DFT results

Crystal, Functional, Remark, Energy of the broken-symmetry quartet relative to the sextet [kJ/mol]
gaseous WCl, ωB97M(2)//PBE0-D3(BJ), -, 68.7
gaseous FeF, ωB97M-V//PBE0-D3(BJ), a ground state's spin is unsure, 2.1